Computed values

S2 Se1 Zn3 (space group No. 119), neutral sulfur-on-selenium antisite defect (S_Se), relative to the pure elements, supercell of 30 atoms by SevenNet-l3i5 (machine-learned potential) -> E_f -0.21 eV